crystal	symmetry	functional	result
LaMg2	P63/mmc	linear response in PBEsol	electron-phonon coupling λ 1.12
rhombohedral LiSr$_3$NbO$_6$	R$\bar{3}$c	HSE06 hybrid DFT	volume 14.0 Å³/atom
tetragonal RbClF$_2$	P4/mmm	r2SCAN+rVV10	volume 21.3 Å³/atom
hexagonal Lu$_5$Pb$_3$	P6$_3$/mcm	r2SCAN+rVV10, from the Fermi surface	mean plasma frequency 1.74 eV
orthorhombic Na$_3$YBi$_2$	Pmn2$_1$	r2SCAN+rVV10	magnetic moment 0.00 μB/atom
stibioclaudetite (SbAsO$_3$)	P2$_1$/c	r2SCAN, of the electrons alone, at long wavelengths	birefringence 0.135; refractive index 2.055
monoclinic PbPtI$_6$	C2/c	r2SCAN+rVV10	formation energy -0.36 eV/atom
trigonal Li$_2$Mg$_2$O(O$_2$)$_2$	P$\bar{3}$m1	r2SCAN+rVV10	formation energy -1.88 eV/atom
tetragonal Mg$_2$CdIn	P4/mmm	r2SCAN meta-GGA	volume 21.9 Å³/atom
Mo5SiP2	I4/mcm	r2SCAN meta-GGA	magnetic moment 0.00 μB/atom
cubic RhPdCuGa	F$\bar{4}$3m	phonons alone in PBEsol, at 300 K	mean free path of electrons at 300 K 44.2 nm
HgBi2Po2Te2	R-3m	optB88-vdW	formation energy -0.12 eV/atom
MgPd2In2	P-3m1	r2SCAN+rVV10	width of the hyperbolic range of photon energy 0.00 eV; chroma C* 11; lightness L* 70; redness a* 5; yellowness b* -10; least plasma energy over polarisations 6.56 eV
Li5AuN2	No. 164	HSE06 hybrid DFT	calculated band gap 0.93 eV
trigonal BaRhH$_2$	P3$_1$21	r2SCAN+rVV10	volume 14.7 Å³/atom
trigonal Tl$_2$TiF$_6$	P$\bar{3}$m1	HSE06 hybrid DFT	volume 17.3 Å³/atom
monoclinic Pb$_2$WO$_5$	Cc	r2SCAN meta-GGA	magnetic moment 0.00 μB/atom
cubic Ti$_6$CuGe	Pm$\bar{3}$	linear response in r2SCAN	electron-phonon coupling λ in r2SCAN 0.24
cubic IrAsSe	P2$_1$3	HSE06 hybrid DFT	calculated least direct gap 2.55 eV; calculated band gap with spin-orbit coupling 2.05 eV
orthorhombic Cu$_2$Te$_2$I	Immm	r2SCAN+rVV10, from the optical spectrum	plasma energy of the free electrons 5.54 eV
orthorhombic In$_2$Te$_3$Se$_2$	Cmc2$_1$	r2SCAN+rVV10, averaged at 300 K	mean hole mass 0.42 mₑ
rhombohedral NaInO$_2$	R$\bar{3}$m	r2SCAN+rVV10, averaged at 300 K	mean hole mass 2.96 mₑ
cubic Pd$_2$FeSn	Fm$\bar{3}$m	r2SCAN meta-GGA	spin polarisation of the current 66 %; lowest plasma frequency of any direction 6.19 eV; highest plasma frequency of any direction 6.19 eV; resistivity times mean free path 10.4 10⁻¹⁶ Ω m²; resistivity times mean free path, along the best axis 10.4 10⁻¹⁶ Ω m²; resistivity times mean free path, along the worst axis 10.4 10⁻¹⁶ Ω m²
ThZnPN	R-3m	DFT (PBEsol)	magnetic moment 0.00 μB/atom